Simulation summary

α-cristobalite SiO<sub>2</sub>(101) surface with 4.9 single silanol groups per nm², C atom (in C16H41N4Nb; bonded to 2 H, N and C; C-N 1.50 Å, C-C 1.51 Å) of reacted Nb(NtBu)(NEt2)3 (turned into C16H41N4Nb (with H2 from the slab, on O)), adsorbed at an areal density of 0.61/nm²
functional: HSE06 ΔSCF on r2SCAN+rVV10 geometries
remark: not checked against measurements; other products may be lower
core-level C 1s binding-energy shift (relative to C bonded to 2 H, N and C in gaseous Nb(NtBu)(NEt2)3): 0.00 eV